Q: What does r2SCAN meta-GGA give for MgInI<sub>3</sub> [Cmcm, orthorhombic]?
A: The net magnetic moment μ is 0.00 Bohr magnetons per atom.